DFT results

Within rev-vdW-DF2, TaI adsorbed on Si-terminated TaSi2(10-12) is found to have a shortest bond from adsorbate Ta to surface Si of 2.55 Å, a shortest bond from adsorbate Ta to surface Ta of 3.15 Å and a Ta-I bond length within the adsorbate of 2.66 Å.